First-principles data

Formula & Symmetry & Theory & Remark & YRe2SiC–YRe2SiB mixing energy (Cmcm endmembers as reference) [meV per atom] \\
\hline
Y2Re4Si2BC & C2/m, no. 12 & r²SCAN+rVV10 & doubtful: it includes the strain energy of another functional's geometry & -15.28 \\